Simulation summary

- trigonal In2ZrF6 [P-3m1]: r2SCANh theoretical band gap 3.95 eV